According to r²SCAN, BaMgIn2Ga [I-4m2, No. 119] has a bulk modulus of 40 GPa.